Calculated properties

DFT-r2SCAN run on intermetallic Y2Ni2Ag (space group P4/mbm, no. 127) finished: reflectivity for light of wavelength 450 nm = 56 %, reflectivity for light of wavelength 550 nm = 61 %, reflectivity for light of wavelength 633 nm = 59 %, reflectivity for light of wavelength 650 nm = 59 %